Formula & Symmetry & Theory & Remark & Fraction of the Wulff shape covered by the predominant {hkl} family [%] \\
\hline
orthorhombic Y4Zn3Al & Pmmm, orthorhombic & r2SCAN & 59% if the elements aren't told apart & 35 \\
orthorhombic Y3SbTe2 & Immm, orthorhombic & r2SCAN+rVV10 & 92% if the elements aren't told apart & 58 \\
Ta3W2 & I4/mmm & r2SCAN & 43% if the elements aren't told apart & 25 \\
tetragonal BaLa5Te8 & I-4, tetragonal & r2SCAN+rVV10 & 64% if the elements aren't told apart & 25 \\